Formula, Symmetry, Functional, Energy of formation [eV/atom]
Bi2InCdBa, R-3m, DFT-r2SCAN, -0.55